{"formula": "K3La(AsO4)2", "sg": "#4", "xc": "DFT-r2SCAN", "remark": "signs depend on the cell's orientation", "Pockels coefficient r61 [pm/V]": 0.06, "Pockels coefficient r63 [pm/V]": -0.05}
{"formula": "GaAl3N4", "sg": "#6", "xc": "DFT-r2SCAN", "remark": "signs depend on the cell's orientation", "Pockels coefficient r42 [pm/V]": 0.15, "Pockels coefficient r33 [pm/V]": -0.13, "Pockels coefficient r51 [pm/V]": 0.02, "Pockels coefficient r13 [pm/V]": 0.02}
{"formula": "C5H8LiNO4", "sg": "P1", "xc": "r2SCAN and r2SCAN+rVV10", "remark": "signs depend on the cell's orientation", "Pockels coefficient r52 [pm/V]": 0.56, "Pockels coefficient r61 [pm/V]": -0.50, "Pockels coefficient r41 [pm/V]": 0.48, "Pockels coefficient r62 [pm/V]": 0.47, "Pockels coefficient r43 [pm/V]": 0.44, "Pockels coefficient r53 [pm/V]": 0.38}
{"formula": "AgAsO2", "sg": "#5", "xc": "DFT-r2SCAN", "remark": "signs depend on the cell's orientation", "Pockels coefficient r12 [pm/V]": 0.86, "Pockels coefficient r52 [pm/V]": -0.61, "Pockels coefficient r43 [pm/V]": -0.60, "Pockels coefficient r22 [pm/V]": -0.55, "Pockels coefficient r61 [pm/V]": 0.33, "Pockels coefficient r63 [pm/V]": -0.27}
{"formula": "InPSe2S2", "sg": "#5", "xc": "r2SCAN and r2SCAN+rVV10", "remark": "signs depend on the cell's orientation", "Pockels coefficient r61 [pm/V]": -6.00, "Pockels coefficient r12 [pm/V]": -4.60, "Pockels coefficient r32 [pm/V]": 4.49, "Pockels coefficient r41 [pm/V]": 4.44, "Pockels coefficient r52 [pm/V]": 4.40, "Pockels coefficient r63 [pm/V]": 4.22}
{"formula": "AsP2O7", "sg": "#1", "xc": "DFT-r2SCAN", "remark": "signs depend on the cell's orientation", "Pockels coefficient r32 [pm/V]": 1.22, "Pockels coefficient r41 [pm/V]": -0.72, "Pockels coefficient r63 [pm/V]": -0.68, "Pockels coefficient r52 [pm/V]": -0.37, "Pockels coefficient r22 [pm/V]": 0.34, "Pockels coefficient r12 [pm/V]": 0.07}
{"formula": "MgIn2Te4", "sg": "I-4", "xc": "r2SCAN and r2SCAN+rVV10", "remark": "signs depend on the cell's orientation", "Pockels coefficient r63 [pm/V]": -5.86, "Pockels coefficient r41 [pm/V]": -5.46, "Pockels coefficient r51 [pm/V]": 1.09, "Pockels coefficient r13 [pm/V]": 1.08}
{"formula": "Ba2SrBi2", "sg": "#36", "xc": "r2SCAN and r2SCAN+rVV10", "remark": "signs depend on the cell's orientation", "Pockels coefficient r23 [pm/V]": 7.31, "Pockels coefficient r42 [pm/V]": 3.78, "Pockels coefficient r13 [pm/V]": 2.85, "Pockels coefficient r51 [pm/V]": -0.55, "Pockels coefficient r33 [pm/V]": -0.31}
{"formula": "ZnGaON", "sg": "#26", "xc": "DFT-r2SCAN", "remark": "signs depend on the cell's orientation", "Pockels coefficient r33 [pm/V]": 2.10, "Pockels coefficient r23 [pm/V]": -0.81, "Pockels coefficient r42 [pm/V]": -0.78, "Pockels coefficient r13 [pm/V]": -0.22, "Pockels coefficient r51 [pm/V]": 0.20}
{"formula": "LuP3O9", "sg": "Cc", "xc": "DFT-r2SCAN", "remark": "signs depend on the cell's orientation", "Pockels coefficient r51 [pm/V]": 0.17, "Pockels coefficient r53 [pm/V]": 0.17, "Pockels coefficient r62 [pm/V]": 0.14, "Pockels coefficient r31 [pm/V]": 0.06}
{"formula": "gallium(II) telluride (GaTe)", "sg": "#160", "xc": "r2SCAN and r2SCAN+rVV10", "remark": "signs depend on the cell's orientation", "Pockels coefficient r22 [pm/V]": -2.37, "Pockels coefficient r33 [pm/V]": 1.38, "Pockels coefficient r51 [pm/V]": 0.37, "Pockels coefficient r13 [pm/V]": 0.30}
{"formula": "Na4MgGe2Se6", "sg": "#5", "xc": "DFT-r2SCAN", "remark": "signs depend on the cell's orientation", "Pockels coefficient r63 [pm/V]": -0.07, "Pockels coefficient r12 [pm/V]": -0.04}
{"formula": "strontium nickelate (SrNiO3)", "sg": "#186", "xc": "r2SCAN and r2SCAN+U", "remark": "signs depend on the cell's orientation", "Pockels coefficient r33 [pm/V]": 3.58, "Pockels coefficient r13 [pm/V]": 3.24, "Pockels coefficient r51 [pm/V]": 0.60}
{"formula": "LiP5", "sg": "Pna21", "xc": "DFT-r2SCAN", "remark": "signs depend on the cell's orientation", "Pockels coefficient r33 [pm/V]": -1.51, "Pockels coefficient r42 [pm/V]": 0.86, "Pockels coefficient r51 [pm/V]": 0.35, "Pockels coefficient r23 [pm/V]": -0.18, "Pockels coefficient r13 [pm/V]": -0.11}
{"formula": "LaBiAl2O6", "sg": "#44", "xc": "DFT-r2SCAN", "remark": "signs depend on the cell's orientation", "Pockels coefficient r51 [pm/V]": 34.0, "Pockels coefficient r33 [pm/V]": 12.8, "Pockels coefficient r13 [pm/V]": 9.66, "Pockels coefficient r42 [pm/V]": 5.08, "Pockels coefficient r23 [pm/V]": 2.20}
{"formula": "Li2In2GeS6", "sg": "#9", "xc": "DFT-r2SCAN", "remark": "signs depend on the cell's orientation", "Pockels coefficient r11 [pm/V]": -1.60, "Pockels coefficient r53 [pm/V]": 1.28, "Pockels coefficient r31 [pm/V]": 0.92, "Pockels coefficient r33 [pm/V]": 0.73, "Pockels coefficient r51 [pm/V]": -0.71, "Pockels coefficient r23 [pm/V]": -0.69}